| compound | space group | theory | result |
|---|---|---|---|
| K2HgTeSe | P21/m | r2SCAN+rVV10 | calculated least direct gap 1.20 eV; calculated band gap with spin-orbit coupling 0.97 eV |
| C4H11ClSi | Pna21 | HSE06 hybrid DFT | calculated least direct gap 6.86 eV; calculated band gap with spin-orbit coupling 6.81 eV |
| Hg₂(CN₂)Cl₂ | P2₁/c | HSE06 hybrid DFT | calculated least direct gap 3.08 eV; calculated band gap with spin-orbit coupling 3.08 eV; calculated least direct gap with spin-orbit coupling 3.08 eV |
| MnGa₂F₆ | C2/c | r2SCAN+U | calculated least direct gap 4.31 eV |
| Cs₄AuHF₂ | P2/m | HSE06 hybrid DFT | calculated least direct gap 3.22 eV; calculated band gap with spin-orbit coupling 3.05 eV; calculated least direct gap with spin-orbit coupling 3.14 eV |
| Y₂MoO₆ | I4₁/acd | HSE06 hybrid DFT | calculated least direct gap 3.80 eV; calculated band gap with spin-orbit coupling 3.68 eV |
| C₁₃H₁₃ClFNO₆ | P2₁ | HSE06 hybrid DFT | calculated least direct gap 3.94 eV; calculated band gap with spin-orbit coupling 3.94 eV |
| K2NaScCl6 | P21/c | HSE06 hybrid DFT | calculated least direct gap 5.78 eV; calculated band gap with spin-orbit coupling 5.76 eV |
| Li₄CoPoO₆ | C2 | HSE06 hybrid DFT | calculated least direct gap 2.00 eV; calculated band gap with spin-orbit coupling 1.95 eV |
| NaB₆C₆N₁₂H₃₀I | R3̄ | r2SCAN+rVV10 | calculated least direct gap 4.48 eV; calculated band gap with spin-orbit coupling 4.30 eV |
| AgHgF₄ | I4/mcm | r2SCAN meta-GGA | calculated least direct gap 1.27 eV; calculated band gap with spin-orbit coupling 1.20 eV |
| BiFeO₃ (BFO) | C2/m | HSE06 hybrid DFT | calculated least direct gap 3.33 eV; calculated band gap with spin-orbit coupling 3.17 eV |
| YBi₃Mo₂O₁₂ | C2/c | HSE06 hybrid DFT | calculated least direct gap 3.97 eV; calculated band gap with spin-orbit coupling 3.75 eV; calculated least direct gap with spin-orbit coupling 3.78 eV |
| Rb₂SnO₂S | Cmcm | r2SCAN meta-GGA | calculated least direct gap 2.77 eV; calculated band gap with spin-orbit coupling 2.77 eV |
| TlCuZrSe₂S | Cmcm | HSE06 hybrid DFT | calculated least direct gap 1.23 eV; calculated band gap with spin-orbit coupling 1.20 eV; calculated least direct gap with spin-orbit coupling 1.20 eV |
| BiIn₂GaS₆ | C2/c | r2SCAN+rVV10 | calculated least direct gap 1.84 eV; calculated band gap with spin-orbit coupling 1.44 eV |